Computed values

AlCrB3 (#8), Ge substitutional on B (site 2 of 3), sublattice concentration 1/18 | PBEsol | density of states within about 0.4 eV of the Fermi energy: 0.266 states/eV per atom